{"formula": "a free-standing (-101) film of 8 cation layers cut from monoclinic (P21/c) ZrO2", "case": "at +3% biaxial strain, bare", "xc": "r²SCAN+rVV10", "remark": "not checked against measurements", "average bond length d_avg of surface O coordinated to 2 metal atoms [Å]": 2.02, "average net atomic charge (Bader) of surface oxygen with 2 cation neighbors [e]": -1.31, "average bond length d_avg of surface O coordinated to 3 metal atoms [Å]": 2.13, "average net atomic charge (Bader) of surface oxygen with 3 cation neighbors [e]": -1.31}
{"formula": "amorphous indium-zinc oxide (1:3 In:Zn)", "case": "Zn atom (bonded to 4 O; 2.58 Å from the defect) at interstitial H (charge -1; as H on metal; nearest metals Zn at 1.7 Å, Zn at 1.8 Å, Zn at 2.5 Å, Zn at 2.6 Å and Zn at 3.0 Å)", "xc": "HSE06 on r²SCAN geometries", "remark": "such values missed their lab check; a learned potential made the glass; usually not the lowest form at this charge; includes a lasting rearrangement of the glass; the sign means little, as η is near 1", "QCC C_Q for Zn-67 [MHz]": 20.7}
{"formula": "amorphous HfO2 with 6.7 OH per nm²", "case": "reaction [I]* + HfCp(NMe2)3 → NMe2* + [I]Hf(C5H5)(NMe2)2 (HfCp(NMe2)3 = (cyclopentadienyl)tris(dimethylamido)hafnium) at a full inhibitor layer of iodoethane (bound by EtI → C2H5* + I*; 1.7 per nm²), 1.19 nm² cell", "xc": "rev-vdW-DF2//r²SCAN+rVV10", "remark": "not checked against measurements; one patch of a glass that a learned potential made; other bonds change too", "overall reaction energy, separated reactants to separated products [eV]": -0.85}
{"formula": "zinc and vanadium co-doped AlN, hexagonal BN-like polymorph with planarity enforced, 8.33% and 4.17% of cation sites respectively", "case": "stress-free, Al42Zn4V2N48 SQS supercell, one configuration", "xc": "DFT-r2SCAN", "remark": "not checked against measurements", "lattice parameter a [Å]": 3.302, "lattice constant c [Å]": 4.199}
{"formula": "amorphous indium-gallium oxide (2:1 In:Ga)", "case": "H atom (neighbours Ga at 1.83 Å (which has 4 O), In at 2.03 Å (4 O), In at 2.43 Å (5 O); nearest O at 2.47 and 2.56 Å) at an O vacancy holding one H (charge 0; as H on metal; the missing O was bonded to 2 In and 1 Ga; nearest metals Ga at 1.9 Å, In at 2.2 Å, In at 2.3 Å, In at 3.4 Å and In at 3.5 Å)", "xc": "DFT-r2SCAN", "remark": "a learned potential made the glass; this form is never the stable one in HSE06", "s-orbital spin population in the atom's PAW sphere [electrons]": 0.006}
{"formula": "the reaction SiIOC(CH3)(CHC(CH3)(O))* → SiOC(CH3)(CHC(CH3)(O))* + I* on Si-terminated CoSi2(111)", "xc": "RPBE//rev-vdW-DF2", "remark": "not checked against measurements", "energy change of the surface reaction, each species adsorbed on its own [eV]": -0.59}
{"formula": "amorphous multicomponent oxide with In, Ga and Zn cations in a mole ratio of 3:1:2", "case": "O atom (bonded to 2 In, 1 Ga and 1 Zn; 3.84 Å from the defect) at an O vacancy (charge 0; the missing O was bonded to 1 In and 3 Zn; nearest metals In at 1.7 Å, Zn at 2.0 Å, Zn at 2.3 Å, Zn at 2.5 Å and Zn at 3.4 Å)", "xc": "LAK on r²SCAN geometries", "remark": "such values missed their lab check; a learned potential made the glass; it may ionize in a larger cell", "¹⁷O NMR quadrupolar coupling parameter C_Q [MHz]": 2.91}
{"formula": "acac* → CH3C(O)CHC(CH2)O* + H* on Al/Co-terminated CoAl(110)", "case": "acac: acetylacetonate", "xc": "RPBE//rev-vdW-DF2", "activation energy from the adsorbed reactant [eV]": 0.73}
{"formula": "W-doped anatase TiO2 (2 W on Ti sites and 1 Ti vacancy per 8 formula units)", "case": "most stable configuration found, cell and ions fully relaxed, P2 symmetry, ideal anatase axes (a ≤ b), single-domain response at fixed strain, T = 0 K", "xc": "DFT-PBEsol", "remark": "the same calculation in r2SCAN+rVV10 missed its lab check; the field probably drives it into or near another form; the cell is polar, so this may be a frozen ferroelectric's response", "b-axis large-signal dielectric constant κ for a ±1 MV/cm field swing": 64.6, "induced polarization along b at 1 MV/cm (stiffer sense) [μC/cm2]": 4.03, "energy stored per unit volume in a 1 MV/cm field along the stiffer of the ±b directions [J/cm³]": 1.91, "induced polarization ΔP at E = 1 MV/cm in the more polarizable sense of b [μC/cm2]": 7.24, "energy storage density at 1 MV/cm along b, in the softer direction [J/cm³]": 4.14}
{"formula": "SiCl4 adsorbate on a bare α-Al2O3(1-102) slab", "case": "associative (non-dissociative) adsorption at 0.82 nm⁻²", "xc": "RPBE-D3//r²SCAN+rVV10", "remark": "not checked against measurements; a bond of the surface opens", "binding energy to the surface (negative if bound) [eV]": -1.68}
{"formula": "elemental silicon (Si)", "case": "Mn_Si defect, charge -2, spin 5/2, about Td symmetry, nucleus: Mn with 4 Si at 2.43 to 2.44 Å, part of the defect and with the most spin", "xc": "PBEsol on HSE06 geometries", "remark": "not checked against measurements", "⁵⁵Mn quadrupole coupling constant C_Q [MHz]": 0.00}
{"formula": "bare m-WO3(001) surface", "case": "ordered monolayer of the thiol C12H26S (R-SH → RS* + H*, R = dodecyl, H* on a surface anion), 3.69 molecules/nm², 2 per cell", "xc": "BEEF-vdW on rev-vdW-DF2 geometries", "remark": "this kind of calculation missed its lab check; such changes were mostly too negative; protons moved, so the layer isn't quite the equation's product", "WF shift vs. uncoated substrate (flat-band vacuum-level step) [eV]": -1.83}
{"formula": "gas-phase reaction WBr6 → WBr5 + Br", "xc": "ωB97M-V//PBE0-D3(BJ)", "remark": "unsure, as CCSD(T) disagrees; spin-orbit coupling is treated only roughly", "DH_298 (bond dissociation enthalpy) [kJ/mol]": 88.9, "Gibbs free energy change of the reaction at 298 K and 1 bar [kJ/mol]": 43, "Gibbs free energy change of the reaction at 500 K and 1 bar [kJ/mol]": 11, "Gibbs free energy change of the reaction at 700 K and 1 bar [kJ/mol]": -20}
{"formula": "gaseous AlH2Ph", "case": "name: dihydrido(phenyl)aluminium", "xc": "ωB97X-D3(BJ)", "zero-point energy [eV]": 2.854}
{"formula": "tantalum disilicide (TaSi2)", "sg": "P6_222", "case": "Ta_i defect", "xc": "PBEsol + transition-state theory with r²SCAN vibrations", "remark": "the same calculation in r2SCAN missed its lab check on diffusion in compounds; a lower path may exist", "log10(D_defect,c / cm² s⁻¹) at 300 °C": -8.5}
{"formula": "bare Cu(111)", "case": "reaction Hf(NMe2)4 → C8H23HfN4* + H* (by C-H scission; Hf(NMe2)4 = tetrakis(dimethylamido)hafnium) at a full inhibitor layer of methanethiol (bound by MeSH → CH3S* + ½ H2; 6.1 per nm²), less one molecule per cell,, 1.48 nm² cell", "xc": "r²SCAN+rVV10", "remark": "the inhibitors move aside, over an unknown barrier", "q_Bader of the reacting C atom at the transition state [e]": 0.55, "q_Bader of the reacting H atom at the transition state [e]": -0.25}
{"formula": "non-crystalline In2O3", "case": "O atom (bonded to 4 In; 3.33 Å from the defect) at an O vacancy holding one H (charge +1; as H on metal; the missing O was bonded to 3 In; nearest metals In at 1.9 Å, In at 2.3 Å, In at 2.4 Å, In at 3.4 Å and In at 4.0 Å)", "xc": "DFT-r2SCAN", "remark": "not checked against measurements; a learned potential made the glass; without the cell's charged background, about 0.2 eV higher per unit of positive charge; with the core hole its sign may differ", "initial-state O 1s core-level binding energy shift relative to the O average in the defect-free film [eV]": 0.05, "O 1s binding energy shift without final-state effects, relative to the same atom in the absence of the defect [eV]": 0.00}
{"formula": "gas-phase formation of WCl5I and HCl from WCl6 and HI by protonolysis", "xc": "PW6B95-D3(BJ)//ωB97X-D3(BJ)", "remark": "the same calculation in ωB97M-V missed its lab check on activation energies", "298 K activation enthalpy for the singlet channel measured from the separated-reactant asymptote [kJ/mol]": 117.7}
{"formula": "amorphous gallium-zinc oxide (5:1 Ga:Zn)", "case": "O atom (bonded to 2 Ga and 1 Zn; 3.81 Å from the defect) at interstitial H (charge -1; as a hydroxyl; nearest metals Ga at 2.6 Å, Zn at 2.7 Å, Ga at 3.1 Å, Ga at 3.2 Å and Ga at 3.3 Å)", "xc": "DFT-r2SCAN", "remark": "such values missed their lab check; a learned potential made the glass; metals trap two of the electrons, and in HSE06 such forms are almost never as stable as charge +1; includes a lasting rearrangement of the glass", "¹⁷O NMR quadrupolar coupling parameter C_Q [MHz]": 5.44, "EFG asymmetry parameter η": 0.07}
{"formula": "non-crystalline InGaZnO4", "case": "In atom (bonded to 5 O; to 6 O without the defect; 2.35 Å from the defect) at an O vacancy (charge +2; the missing O was bonded to 2 In and 2 Zn; nearest metals Zn at 2.1 Å, In at 2.3 Å, In at 2.4 Å, Zn at 2.6 Å and Ga at 3.2 Å)", "xc": "HSE06 on r²SCAN geometries", "remark": "such values missed their lab check, which had only other elements; a learned potential made the glass", "indium-115 quadrupolar coupling C_Q [MHz]": 226}
{"formula": "gas-phase DEA reaction RhH2Cl + e⁻ → RhH2 + Cl⁻", "xc": "ωB97M-V//ωB97X-D3(BJ)", "remark": "not checked against measurements; a species has a lower, rearranged form", "minimum energy thermochemically required for the reaction at 0 K [eV]": -0.50}
{"formula": "copper dialuminide (CuAl2)", "sg": "I4/mcm", "case": "dissolved Hf, rich conditions defined by equilibrium with the elemental solids or by vacancy formation energies falling to zero, other intermetallic or compound phases disregarded", "xc": "RPBE on r²SCAN geometries", "remark": "the same calculation in r2SCAN missed its lab check", "Cu-rich equilibrium activation enthalpy of diffusion via V_Al, with its most stable site as the zero of energy [eV]": 1.68, "Q (V_Al mechanism, equilibrium, Al-rich, from the most stable site) [eV]": 1.90}
{"formula": "Mo(CH3C(CH2)(CH3)N)((CH3)3CN)Cl2 adsorbed on Mo(110)", "xc": "rev-vdW-DF2", "q_ads (Bader) [e]": -2.64, "adsorption-induced work function change at a coverage of one adsorbate per 1.75 nm² [eV]": -0.99, "highest harmonic vibrational frequency of the adsorbate [cm-1]": 3047}
{"formula": "clean ruthenium (0001) versus OH-terminated amorphous HfO2 (6.7 OH/nm²)", "case": "initial uptake of (cyclopentadienyl)tris(dimethylamido)hafnium after the inhibitor thiophene (100 Pa; a layer with a one-molecule gap in each cell wherever it stays), precursor partial pressure 10 Pa", "xc": "transition-state theory on rev-vdW-DF2//r²SCAN+rVV10 (no better than guessing on published processes)", "remark": "this method missed its lab check on sticking probabilities; first steps on ideal surfaces, not a film's selectivity; one patch of a glass that a learned potential made; this approach missed its lab check on selectivity; uptake on Ru(0001) may be too high", "log10(R_Ru(0001)/R_HfO2) for uptake at 150 °C": -2.6, "log10(R_Ru(0001)/R_HfO2) for uptake at 250 °C": -4.2, "log10(R_Ru(0001)/R_HfO2) for uptake at 350 °C": -4.9}
{"formula": "CH3NCCH2/NiSi2(111) (Si-terminated)", "xc": "r²SCAN+rVV10//rev-vdW-DF2", "remark": "the same calculation in rev-vdW-DF2 missed its lab check on binding energies", "adsorption free energy in the harmonic approximation at 200 °C and 10 Pa [eV]": -0.90, "adsorption free energy in the harmonic approximation at 300 °C and 10 Pa [eV]": -0.60, "adsorption free energy in the harmonic approximation at 400 °C and 10 Pa [eV]": -0.31}
{"formula": "amorphous SiO2 of ordinary density, built by bond switching", "case": "one triplet O2 molecule", "xc": "r²SCAN+rVV10", "remark": "this method missed its lab check on average over such films; the glass is a bond-switching model; the search can miss sites where the gas takes an electron or reacts; in some cells a structure isn't fully relaxed", "median diffusion barrier over 5 cells (highest point on the lowest-barrier path through the glass, relative to the lowest-energy site) [eV]": 0.72, "activation energy for diffusion with ZPE correction (peak of the most favourable route through the glass, measured from the lowest-energy site, median across 5 cells) [eV]": 0.74}
{"formula": "L12 Pt3Ag", "sg": "Pm-3m", "case": "r2SCAN structure", "xc": "r²SCAN+SOC + Boltzmann transport with a constant mean free path", "remark": "not checked against measurements", "three-axis-averaged transverse orbital Δρ/ρ(0) at Bℓ = 100 T nm (ℓ the mean free path) [%]": 2.0, "three-axis-averaged transverse orbital Δρ/ρ(0) at Bℓ = 1000 T nm (ℓ the mean free path) [%]": 48, "relative resistivity change from orbital motion in a longitudinal magnetic field, averaged over three axes at Bℓ = 100 T nm [%]": 0.89, "relative resistivity change from orbital motion in a longitudinal magnetic field, averaged over three axes at Bℓ = 1000 T nm [%]": 19}
{"formula": "dissociation of adsorbed CH3CHCH into CH3CCH* and H* on Al-terminated Al3Ta(110)", "xc": "harmonic transition-state theory on r²SCAN+rVV10//rev-vdW-DF2", "remark": "the same calculation in rev-vdW-DF2 missed its lab check on barriers", "base-10 logarithm of the forward reaction rate constant in s⁻¹ at 200 °C": 1.7, "base-10 logarithm of the forward reaction rate constant in s⁻¹ at 300 °C": 3.5, "base-10 logarithm of the forward reaction rate constant in s⁻¹ at 400 °C": 4.8, "log10 of the reverse rate constant in s⁻¹ at 300 °C, per site at unit coverages": 8.9}
{"formula": "Re (single atom) / free-standing pristine 1L 1H-MoSe2", "xc": "rev-vdW-DF2 on r²SCAN+rVV10 geometries", "remark": "the same calculation in r2SCAN+rVV10 missed its lab check; a second code binds it more weakly", "binding energy at the global-minimum site with respect to the free atom, positive if bound [eV]": 2.68, "transition-state energy relative to the isolated atom, for passage through the sheet [eV]": -1.40}
{"formula": "rock salt GaN with Ca on 16.7% of the cation sites and Hf on 16.7% of the cation sites", "case": "stress-free, one quasi-random Ga32Ca8Hf8N48 cell", "xc": "DFT-PBEsol", "remark": "not checked against measurements", "lattice parameter a [Å]": 4.511}
{"formula": "t-phase HfO2 (space group P42/nmc) with 6.25 cation% Si", "case": "in-plane cell vectors of the polar phase's (111) plane scaled by +2% biaxial strain, own orientation of lowest energy, one special quasi-random Hf30Si2O64 cell", "xc": "DFT-PBEsol", "remark": "the same calculation in r2SCAN+rVV10 missed its lab check; the tetragonal cell is distorted, and is tetragonal only on average", "mean static dielectric constant at fixed strain": 28.5, "static permittivity normal to the film at fixed strain, with its fourfold axis at about 55° to the film's normal": 27.9, "lowest principal low-frequency permittivity at constant strain, electronic plus ionic": 21.8, "middle eigenvalue of the static dielectric tensor at fixed strain": 30.4, "maximum principal value of the clamped static dielectric tensor (constant strain)": 33.3}
{"formula": "gaseous B(NH2)(NMe2)2", "xc": "PBE0-D3(BJ)", "shortest B-N distance, centre to ligand [Å]": 1.427, "maximum B-N distance between the central atom and its ligands [Å]": 1.435, "intrinsic atomic orbital charge on the central B [e]": 0.39, "QTAIM charge on the central B [e]": 2.25}